Computed values

r2SCAN+rVV10 gives the etch step *GaCl2 + Cl2(g) → *GaCl2-Cl + Cl (on 1 As), where Cl is shared with Ga (Cl2 splitting its Cl-Cl bond; once the site has reacted with 2 Cl2) on bare GaAs(110) slab (cell area 1.35 nm²) a dipole change Δμ per cell along the outward surface normal (adsorbed-product state minus starting surface) of -0.05 e Å. r2SCAN+rVV10 predicts that the etch step (*GeH)(*Si)2SiH + H(g) → (*Si)2SiH2 + *GeH• (H• breaking the Si-Ge dimer bond, from the Si side) on H-covered Si₀.₅Ge₀.₅(100) surface (2×1, 1 H on each dimer atom) (at a site with one Si that starts bonded to H at 1.49, Si at 2.35, Si at 2.36 and Ge at 2.46 Å, whose 2.46 Å bond breaks, 1.22 nm² cell) (remark: one random arrangement of the alloy) has a dipole change Δμ per cell along the outward surface normal (adsorbed-product state minus starting surface) of -0.01 e Å. r2SCAN+rVV10 predicts that the etch step (*Si)SiF3 → *SiF + SiF2(g) (SiF2 leaving; once the site has reacted with 2 HF) on Si(110), with one H on each top Si atom (1.25 nm² cell) has a dipole change Δμ per cell along the outward surface normal (TS minus starting surface) of -0.09 e Å and a Hirshfeld charge of the reacting F in the TS of -0.11 e. r2SCAN+rVV10 gives the etch step ClF3(g) → ClF (on 1 N) + 2 F (each on 1 Ga) (ClF3 breaking its Cl-F bond) on bare GaN(10-10) (0.99 nm² cell) (remark: the path was followed in a higher electronic state) a dipole change Δμ per cell along the outward surface normal (adsorbed-product state minus starting surface) of -0.87 e Å. r2SCAN+rVV10 gives the etch step (*Ge)2(*GeH)Ge(OH) + HBr(g) → (*Ge)2GeBr(OH) + *GeH2 (HBr breaking the Ge-Ge dimer bond) on germanium (100)-(2×1) surface whose dimers each carry one OH and one H, with OH always on the same side of the row (the Ge atom with initial neighbours O 1.80 Å, Ge 2.44 Å, Ge 2.45 Å, Ge 2.51 Å, cleaving its 2.51 Å bond, 1.28 nm² slab cell) a dipole change Δμ per cell along the outward surface normal (TS minus starting surface) of -0.48 e Å, a Hirshfeld charge of the reacting Br in the TS of -0.21 e, a Hirshfeld charge of the reacting H in the TS of -0.04 e and a dipole change Δμ per cell along the outward surface normal (adsorbed-product state minus starting surface) of -0.06 e Å. r2SCAN+rVV10 predicts that the etch step Cl2(g) → Cl (on 1 La) + Cl (on 2 La and 1 O) (Cl2 breaking its Cl-Cl bond) on bare hexagonal La2O3(0001) (1.20 nm² cell) (remark: the molecule's bond ends only stretched, and its full parting wasn't followed) has a dipole change Δμ per cell along the outward surface normal (adsorbed-product state minus starting surface) of -0.55 e Å. r2SCAN+rVV10 gives the etch step CF3I(g) → CF3 (on 1 O) + I (on 2 Ga), with the surface's Ga-O formed, and Ga-O and Ga-O parted (CF3I breaking its C-I bond) on clean (010) face of beta-Ga₂O₃ (cell area 1.37 nm²) (remark: the surface is metastable, as it has a lower form) a dipole change Δμ per cell along the outward surface normal (adsorbed-product state minus starting surface) of -0.39 e Å. r2SCAN+rVV10 gives the etch step *GaBr + HBr(g) → *GaBr-Br + H (on 1 As), where Br is shared with Ga (HBr splitting its H-Br bond; once the site has reacted with 1 HBr) on bare In₀.₅Ga₀.₅As(110) slab (cell area 1.46 nm²) (remark: the alloy is an ordered stand-in) a dipole change Δμ per cell along the outward surface normal (adsorbed-product state minus starting surface) of -0.01 e Å. r2SCAN+rVV10 predicts that the reaction O-SiH2(NHtBu)* + HCOOH → O-SiH2(O2CH)* + tBuNH2 (co-reactant's ligand exchange; following O-H* + SiH2(NHtBu)2 → O-SiH2(NHtBu)* + tBuNH2; the grafted Si is bonded to one O of the surface) on (101) face of α-cristobalite (SiO₂) bearing 4.9 single silanols (≡Si–OH) per square nanometre (cell area 1.63 nm²) (remark: the saddle covers only a later part of the step) has an outward dipole change Δμ per cell (TS − initial surface) of 0.20 e Å. r2SCAN+rVV10 gives the etch step (*C)2(*CH)CH + H2O(g) → (*C)2CH(OH) + *CH2 (H2O breaking the C-C dimer bond) on diamond(100)-(2×1), with one H on each dimer atom (1.01 nm² cell) (remark: the saddle may be that of another motion) a dipole change Δμ per cell along the outward surface normal (TS minus starting surface) of -0.63 e Å. r2SCAN+rVV10 predicts that the etch step *ZnF + *O + HF(g) + HF(g) → *ZnF-F + *O-H + HF(g), where F is shared with Zn and Zn (HF splitting its H-F bond over ZnF and O, with a second HF as the proton's relay) on fluorinated wurtzite ZnO(101̄0) with 11.9 F per nm² (r(Zn–O) 1.88, 1.93 and 1.99 Å, r(Zn–F) 2.05 Å in the initial state, 1.34 nm² cell) (remark: the surface is metastable, as it has a lower form) has a change in outward dipole moment per cell after the reaction step and removal of any gaseous product, relative to the surface before the step of 0.16 e Å. r2SCAN+rVV10 predicts that the reaction CH3* + H* → CH4(g) (recombinative desorption) at two bonded surface atoms (Ga-CH3 and P-H) on otherwise clean GaP(110) (cell area 1.25 nm²) has an outward dipole change Δμ per cell (TS − initial surface) of 0.01 e Å and a change in outward dipole moment per cell from the pre-reaction to the post-reaction surface (any gaseous product removed) of -0.10 e Å. r2SCAN+rVV10 gives the reaction NH3 → NH2* + H* (dissociative adsorption) on bare monoclinic HfO2(-111) (1.31 nm² cell) a change in the outward cell dipole on forming the adsorbed products, relative to the surface before the step of 0.11 e Å. r2SCAN+rVV10 predicts that a neutral Ga atom on Si's site in H-terminated 4H-SiC(112̄0) (cell area 1.07 nm²) has a change in the cell's outward dipole (with Ga in the top atomic layer, from the slab with Ga in the fifth atomic layer) of -0.07 e Å, a change in the cell's outward dipole (with Ga in the second atomic layer, from the slab with Ga in the fifth atomic layer) of -0.12 e Å, a change in the cell's outward dipole (with Ga in the third atomic layer, from the slab with Ga in the fifth atomic layer) of -0.08 e Å, a change in the cell's outward dipole (with Ga in the fourth atomic layer, from the slab with Ga in the fifth atomic layer) of -0.02 e Å and a change in the cell's outward dipole (with Ga in the top atomic layer, without that site's H, from the slab with Ga in the fifth atomic layer) of 0.07 e Å. r2SCAN+rVV10 gives the reaction O-H* + YCp3 → O-Y(C5H5)2* + CpH (first ligand exchange) on hydroxylated α-Al₂O₃ (0001) with a bridging OH density of 15.3 nm⁻² (cell area 1.37 nm²) a change in outward dipole moment per cell from the pre-reaction to the post-reaction surface (any gaseous product removed) of -1.10 e Å.